Simulation summary

With DFT-r2SCAN, we obtain for BaGa₂Sn₄ (Cmmm, #65) an absorption of a small sphere in water (400 to 700 nm) of 11 μm²/μm³ and an absorption of a small sphere in water (700 to 1350 nm) of 2.9 μm²/μm³.
With r²SCAN+rVV10, we obtain for C10H16N6NiO6 (P21/c) a magnetic moment of 0.05 μB/atom.
With r²SCAN+rVV10, we obtain for Ca₅MgTe₆ (C2/m, #12) a shear modulus of 27.5 GPa, a Young's modulus of 68.0 GPa, a Poisson ratio of 0.24, a density of 4.42 g/cm³, a hydrostatic bulk modulus of 42.9 GPa and a universal anisotropy index of 0.38.
With DFT-r2SCAN, we obtain for AsPdSc (Pnma, #62) a sunlight absorbed by an opaque piece of 51 %, a daylight through a 10 nm film of 20 %, a width of hyperbolic range of 0.00 eV and a mean interband ε2 from 800 to 2500 nm of 14.
With DFT-r2SCAN, we obtain for AuS₂SeSn₄ (P2/m, #10) a band centre from the Fermi level (filled shells, Se 4p) of -3.80 eV, an electrons per atom (filled shells, S 3p) of 4.5 and a band centre from the Fermi level (filled shells, S 3p) of -3.95 eV.
Experimentally, Ba2EuCu3O7 (Pmmm) has a Debye temperature of 255 K (123, local value for Eu atoms only, 151Eu Mössbauer). Calculations on Ba2EuCu3O7 (Pmmm) with DFT-r2SCAN (remark: metallic, and in good metals electrons carry most of the heat) yield a bulk over shear modulus of 1.95, a longitudinal sound speed of 5.49 km/s, a transverse sound speed of 3.03 km/s, a mean sound speed of 3.38 km/s, a Debye temperature of 423 K and a minimum lattice thermal conductivity of 1.1 W/(m K).
With DFT-r2SCAN, we obtain for O₄Rh₂Sr (Pmmn, #59) a r2SCAN gap without the coupling of 1.71 eV.
Calculations on AlB₂Sc₂ (Cmmm, #65) with DFT-r2SCAN yield a quadrupole coupling size (Al) of 0.731 MHz, a highest NQR line (Al) of 0.217 MHz, a field gradient Vzz (B) of 0.72 ×10²¹ V/m², a field gradient's asymmetry (B) of 0.44, a quadrupole coupling size (B) of 0.704 MHz and a highest NQR line (B) of 0.363 MHz.